Computed values

1. MnFePdNi intermetallic in Cm, neutral Ni-on-Pd antisite defect, 32-atom cell: PBEsol DOS near EF (about ±0.4 eV) 1.402 states/eV per atom, DOS spin polarization near EF -3.82 %, largest atomic spin magnetic moment 2.242 Bohr magnetons
2. GeSi13C2 in Cm, Ga substituting for Si (site 1 of 10), 1 in 26: PBEsol DOS near EF (about ±0.4 eV) 0.162 states/eV per atom
3. HfMoPt4Si6 in Pm, Al substituting for Si (next to 2 Hf, 2 Mo and 2 Pt), 1 in 12: HSE12s DOS near EF (about ±0.4 eV) 0.245 states/eV per atom
4. ruthenium oxide RuO2 in Pa-3, substitutional Lu on the Ru site, 1 in 8: PBEsol DOS near EF (about ±0.4 eV) 0.589 states/eV per atom
5. copper zinc tin oxide Cu2ZnSnO4 in Pmm2, substitutional In on the Cu site (site 1 of 2), 1 in 8: r2SCAN+D3(BJ) (remark: doubtful: the cells may differ in a second way, such as a distortion that only some of them made, so their differences needn't come from the stated change) DOS near EF (about ±0.4 eV) 0.162 states/eV per atom
6. Sn3PtS5Te3 in Cm, In substituting for Sn (site 1 of 3), 1 in 6: HISS DOS near EF (about ±0.4 eV) 0.099 states/eV per atom
7. RuCo2Cu intermetallic in P4/mmm, substitutional Fe on the Cu site, 1 in 8: r2SCAN DOS near EF (about ±0.4 eV) 0.666 states/eV per atom, DOS spin polarization near EF -27.08 %, net spin magnetic moment per cell 46.57 Bohr magnetons, largest atomic spin magnetic moment 2.802 Bohr magnetons
8. zirconium rhodium phosphide ZrRh5P in P4/mmm, neutral Rh monovacancy (12-fold site), 28-atom cell: r2SCAN+SOC DOS near EF (about ±0.4 eV) 0.754 states/eV per atom
9. Mo3Si4C7 in R3m: PBEsol DOS near EF (about ±0.4 eV) 0.357 states/eV per atom
10. Fe2RhPd intermetallic in P4/mmm, neutral Pd-on-Fe antisite defect, 32-atom cell: HSE06 (remark: doubtful: the cells may be in different spin or electronic states, so their differences needn't come from the stated change) DOS near EF (about ±0.4 eV) 0.309 states/eV per atom, DOS spin polarization near EF -2.13 %, net spin magnetic moment per cell 3.96 Bohr magnetons
11. Ca2CoSn8 intermetallic in P4/mmm: vdW-DF3-opt1 DOS near EF (about ±0.4 eV) 0.469 states/eV per atom
12. Sm3AlC in Pm-3m, neutral Al vacancy, 40-atom cell: HSE06 DOS near EF (about ±0.4 eV) 0.549 states/eV per atom, DOS spin polarization near EF 49.32 %, largest atomic spin magnetic moment 5.051 Bohr magnetons
13. MgCoPd6 in P4/mmm: PBEsol DOS near EF (about ±0.4 eV) 1.107 states/eV per atom, DOS spin polarization near EF -33.80 %, largest atomic spin magnetic moment 2.071 Bohr magnetons
14. BaCaMg in I4mm: AM05 DOS near EF (about ±0.4 eV) 1.121 states/eV per atom
15. Ti4NiGaN2 in P-6m2, Ge substituting for Ga, 1 in 4: r2SCAN DOS near EF (about ±0.4 eV) 0.565 states/eV per atom
16. NbNi3 intermetallic in P6_3/mmc: mBEEF DOS near EF (about ±0.4 eV) 0.544 states/eV per atom
17. TaNbMoAl9 intermetallic in Fmm2, neutral Al monovacancy (next to 8 Al, 2 Mo and 2 Ta), 36-atom cell: SOGGA DOS near EF (about ±0.4 eV) 0.218 states/eV per atom
18. yuanjiangite (SnAu), substitutional Mo on the Au site, 1 in 16: HSE06 DOS near EF (about ±0.4 eV) 0.375 states/eV per atom
19. CoPd3Ni4 intermetallic in Pm, neutral Pd monovacancy (next to 7 Ni and 5 Pd), 32-atom cell: r2SCAN DOS near EF (about ±0.4 eV) 1.009 states/eV per atom, DOS spin polarization near EF -71.70 %, net spin magnetic moment per cell 23.94 Bohr magnetons, largest atomic spin magnetic moment 2.133 Bohr magnetons
20. titanium niobium germanide Ti3Nb2Ge3 in P6_3/mcm, neutral Ge monovacancy, 32-atom cell: HSE06 DOS near EF (about ±0.4 eV) 0.509 states/eV per atom
21. cadmium tin oxide CdSn7O8 in Pmm2, neutral Sn monovacancy (site 3 of 4), 32-atom cell: LDA DOS near EF (about ±0.4 eV) 0.159 states/eV per atom
22. zirconium gallium carbide Zr2GaC in R-3m, substitutional Cd on the Ga site, 25% Cd: r2SCAN DOS near EF (about ±0.4 eV) 0.389 states/eV per atom
23. calcium ruthenium oxide Ca2Ru2O7 in Imma: r2SCAN+D3(BJ)-ATM DOS near EF (about ±0.4 eV) 0.220 states/eV per atom, DOS spin polarization near EF 50.77 %, largest atomic spin magnetic moment 1.752 Bohr magnetons
24. Y2Ni2Ga in Immm: PBEsol DOS near EF (about ±0.4 eV) 0.773 states/eV per atom
25. Ru3NiAl6 intermetallic in Amm2: PBEsol DOS near EF (about ±0.4 eV) 0.339 states/eV per atom
26. In2V4CN in P-3m1, substitutional P on the C site, 1 in 4: HSEsol DOS near EF (about ±0.4 eV) 0.440 states/eV per atom
27. VHf2CN2 in P3m1, substitutional Ti on the Hf site (next to 6 N), 1 in 8: BEEF-vdW (remark: doubtful: the cells may differ in a second way, such as a distortion that only some of them made, so their differences needn't come from the stated change) DOS near EF (about ±0.4 eV) 0.371 states/eV per atom
28. Sc4CS3 in I4/mmm: BEEF-vdW DOS near EF (about ±0.4 eV) 0.371 states/eV per atom
29. Mn3Fe6Co2Ni4 intermetallic in P-1: r2SCAN DOS near EF (about ±0.4 eV) 0.790 states/eV per atom, DOS spin polarization near EF -55.45 %, largest atomic spin magnetic moment 3.400 Bohr magnetons
30. Rh3PtGa2 in P2/m, neutral Rh vacancy (12-fold site), 24-atom cell: r2SCAN+rVV10 DOS near EF (about ±0.4 eV) 0.689 states/eV per atom
31. Na2MgIrO4 in P2/m, N substituting for O (6-fold site), 6.25% N: PBEsol DOS near EF (about ±0.4 eV) 0.379 states/eV per atom, DOS spin polarization near EF -37.16 %, net spin magnetic moment per cell 0.947 Bohr magnetons, largest atomic spin magnetic moment 0.483 Bohr magnetons
32. Y4Au3Al intermetallic in Pmm2: HSE06 DOS near EF (about ±0.4 eV) 0.666 states/eV per atom